First-principles data

DFT (PBEsol) run on Pd2OCl2 in I41/amd, N substituting for O, 25% N (remark: doubtful) finished: total magnetic moment per cell = 0.253 μB, largest local spin magnetic moment μ_spin = 0.029 μB
r2SCAN+rVV10 run on Cr₂Ca₂O₅ in Cm, Co substituting for Cr (Co_Cr) (4-fold site), 1/8 substitution (remark: not the ground state) finished: total magnetic moment per cell = 23 μB, largest local spin magnetic moment μ_spin = 2.502 μB
DFT (PBEsol) run on Cu₅Ag₂Ni in R3m, Li substituting for Cu (Li_Cu) (site 2 of 5), 5% Li substitution (remark: doubtful) finished: total magnetic moment per cell = 0.355 μB
DFT (PBEsol) run on Al₄Ga₂N₃P₃ in Cm, Fe substituting for Ga (Fe_Ga) (4-fold site), 1/4 substitution finished: total magnetic moment per cell = 3 μB, largest local spin magnetic moment μ_spin = 2.431 μB
r2SCAN+D3(BJ) run on AgSe2NbO7 in Cmcm, Sb substituting for Se, 1 in 8 finished: total magnetic moment per cell = 1 μB, largest local spin magnetic moment μ_spin = 0.249 μB
DFT-LDA run on fergusonite LaNbO4 in C2/c, V substituting for La, 1 in 4 finished: total magnetic moment per cell = 2 μB, largest local spin magnetic moment μ_spin = 1.785 μB
rMS-RPBEl run on ZnCrSF₅ in P1, Ga substituting for Zn (Ga_Zn) (4-fold site), 1/4 substitution (remark: doubtful: the run may have ended in a false, metastable or unconverged electronic or spin state) finished: total magnetic moment per cell = 13 μB
r2SCAN+rVV10 run on Bi₂MnS₄ in P1̄, Al substituting for Mn (Al_Mn) (site 2 of 2), 1/4 substitution (remark: not the ground state; doubtful: the moment doesn't fit the electron count, so bands are partly filled on this k-mesh) finished: total magnetic moment per cell = 14.77 μB, largest local spin magnetic moment μ_spin = 4.451 μB
r2SCAN+D3(BJ) run on H3OBr in R3m, N substituting for O, 1 in 9 finished: total magnetic moment per cell = 1 μB
DFT (PBEsol) run on K₂MgH₄Cr₂O₁₀ in P1̄, As substituting for O (As_O) (site 3 of 5), 1/20 substitution finished: total magnetic moment per cell = 1 μB, largest local spin magnetic moment μ_spin = 0.212 μB
r2SCAN+rVV10 run on MnYGeO₅ in P1̄, Sb substituting for Ge (Sb_Ge), 1/4 substitution finished: total magnetic moment per cell = 1 μB, largest local spin magnetic moment μ_spin = 4.259 μB
rSCAN run on Ge₇Si₇C₂ in Cm, neutral H interstitial defect (Hᵢ), periodic cell with 32 atoms (remark: doubtful: the moment doesn't fit the electron count, so bands are partly filled on this k-mesh) finished: total magnetic moment per cell = 0.573 μB, largest local spin magnetic moment μ_spin = 0.202 μB
DFT (r2SCAN) run on Mo₂Zn₃O₉ in P2₁/m, vanadium substituting for Zn (site 2 of 3), 1/6 substitution finished: total magnetic moment per cell = 3 μB
DFT (PBEsol) run on double perovskite InSr₂SbO₆, neutral antisite In on the Sb sublattice (In_Sb), periodic cell with 40 atoms (remark: doubtful: the moment doesn't fit the electron count, so bands are partly filled on this k-mesh) finished: total magnetic moment per cell = 1.762 μB, largest local spin magnetic moment μ_spin = 0.184 μB
DFT-LDA run on Cu₂K₃RbAs₂ in Pm, neutral Rb vacancy (V_Rb), periodic cell with 32 atoms (remark: doubtful) finished: total magnetic moment per cell = 0.221 μB, largest local spin magnetic moment μ_spin = 0.055 μB
PBEsol+D3 run on β-calcium tetraborate, Sb substituting for Ca (Sb_Ca), 1/4 substitution finished: total magnetic moment per cell = 1 μB, largest local spin magnetic moment μ_spin = 0.641 μB
DFT (r2SCAN) run on GaSc₂Y₂N₅ in R3̄m, neutral Y vacancy (V_Y), periodic cell with 30 atoms (remark: doubtful: the moment doesn't fit the electron count, so bands are partly filled on this k-mesh) finished: total magnetic moment per cell = 1.935 μB, largest local spin magnetic moment μ_spin = 0.352 μB
DD-r2SCANH run on Zn₄Mg₄S₅Te₃ in P3m1, Bi substituting for Te (Bi_Te) (site 3 of 3), 1/9 substitution (remark: doubtful) finished: total magnetic moment per cell = 0.000 μB, largest local spin magnetic moment μ_spin = 0.000 μB
GAM run on Sr2CoZnO2Se2 in Cm, S substituting for O (next to 1 Zn), 1 in 8 finished: total magnetic moment per cell = 0.001 μB, largest local spin magnetic moment μ_spin = 2.252 μB
DFT (r2SCAN) run on NiPt₂Fe in P4/mmm, Ru substituting for Pt (Ru_Pt), 1/16 substitution (remark: doubtful) finished: total magnetic moment per cell = 41.62 μB
AM05 run on RhNaS₂ in R3̄m, neutral antisite Rh on the S sublattice (Rh_S), periodic cell with 28 atoms finished: total magnetic moment per cell = 1 μB, largest local spin magnetic moment μ_spin = 0.505 μB
DFT (r2SCAN) run on Ba₂CN₂BrI in Cm, neutral Ba vacancy (V_Ba) (site 2 of 2), periodic cell with 28 atoms finished: total magnetic moment per cell = 2 μB, largest local spin magnetic moment μ_spin = 0.275 μB
DFT (r2SCAN) run on BiInNa₂I₆ in R3, Hf substituting for Bi (Hf_Bi), 1/4 substitution finished: total magnetic moment per cell = 1 μB, largest local spin magnetic moment μ_spin = 0.564 μB
r2SCAN+D3(BJ) run on Fr2CdTe2 in Ibam, Cu substituting for Cd, 1 in 6 finished: total magnetic moment per cell = 1 μB, largest local spin magnetic moment μ_spin = 0.279 μB
DFT (PBEsol) run on RbFeS2O8 in P-3, Cl substituting for O (4-fold site), 1 in 24 (remark: not the ground state) finished: total magnetic moment per cell = 14 μB, largest local spin magnetic moment μ_spin = 3.782 μB
DFT (r2SCAN) run on MnLaF₅ in C2/c, Fe substituting for Mn (Fe_Mn), 1/4 substitution (remark: not the ground state) finished: total magnetic moment per cell = 19 μB, largest local spin magnetic moment μ_spin = 4.380 μB
mBEEF run on Cu2ZnSiSe3Te in Cm, neutral Cu-on-Te antisite, 32-atom cell (remark: doubtful) finished: total magnetic moment per cell = 0.333 μB, largest local spin magnetic moment μ_spin = 0.052 μB
r2SCAN-L run on β-trilithium tantalate, Pd substituting for Li (Pd_Li) (site 1 of 3), 1/12 substitution finished: total magnetic moment per cell = 1 μB, largest local spin magnetic moment μ_spin = 0.744 μB
r2SCAN+rVV10 run on alpha-vanadia in Pmmn, Mn substituting for vanadium (Mn_V), 1/8 substitution finished: total magnetic moment per cell = 2 μB, largest local spin magnetic moment μ_spin = 1.640 μB
DFT (r2SCAN) run on LiTiP2O7 in P21, neutral Ti vacancy, 44-atom cell finished: total magnetic moment per cell = 0.000 μB, largest local spin magnetic moment μ_spin = 0.000 μB
DFT (r2SCAN) run on Zn₂Cd₃Mg₃S₈ in P4̄, neutral Zn vacancy (V_Zn) (site 1 of 2), periodic cell with 32 atoms finished: total magnetic moment per cell = 2 μB, largest local spin magnetic moment μ_spin = 0.346 μB
DFT (PBEsol) run on CuC₃NH₄I, neutral antisite N on the C sublattice (N_C) (next to 1 H) in a sheet, periodic cell with 40 atoms finished: total magnetic moment per cell = 1 μB, largest local spin magnetic moment μ_spin = 0.198 μB